Computed values

| compound | space group | functional | hole mass (harmonic mean over directions) [m_e] |
|---|---|---|---|
| SrCaLa2Ag2Se6 | Pm | r²SCAN | 0.779 |